Calculated properties

[PBEsol] B2 ScAg (Pm-3m): bulk modulus = 92 GPa